With r2SCAN+rVV10, we obtain for the etch step (*O)2SiF2 + HCl(g) + NH3(g) → (*O)SiClF2 + *OH + NH3(g) (HCl breaking the Si-O back bond, with NH3 as the proton's relay; once the site has reacted with 1 HF) on amorphous SiO2 with 4.1 OH per nm² (at the Si that starts bonded to F at 1.57, F at 1.58, O at 1.60 and O at 1.61 Å, whose 1.61 Å bond breaks, 1.45 nm² cell) (remark: one patch of a glass that a learned potential made; one site of one small amorphous model; the saddle covers only a later part of the step; the surface is metastable, as it has a lower form) a change in the cell's outward dipole (at the transition state, from the surface before the step) of -0.09 e Å.
Calculations on the reaction N-H* + BCl3 → N-BCl2* + HCl (first ligand exchange) on Si(100)-(2×1), with one NH2 and one H on each dimer, and every NH2 on the same side of the row (1.18 nm² cell) with r2SCAN+rVV10 yield a change in the cell's outward dipole (after the step, with any gaseous product gone, from the surface before the step) of -0.16 e Å.